DFT results

- AlGaHf [Imma]: r²SCAN D(E) averaged from about 0.2 eV below to about 0.2 eV above EF 0.268 states/eV per atom, directionally averaged bare plasma frequency 2.155 eV, product of resistivity and electron mean free path, averaged over directions 45.81 10⁻¹⁶ Ω m²